Simulation summary

Calculations on CsSiBr3 (R3m) with HSE06+D3 yield an energy of formation of -1.12 eV per atom.

With r2SCAN+rVV10, we obtain for La2SnBi (Cmcm, no. 63) an energy of formation of -1.10 eV per atom.

Calculations on Sc4Hf3O12 (P-1, no. 2) with r2SCAN meta-GGA yield an energy of formation of -3.82 eV per atom.

Calculations on Gd8Bi2O15 (P-3m1) with r2SCAN meta-GGA yield an energy of formation of -3.18 eV per atom.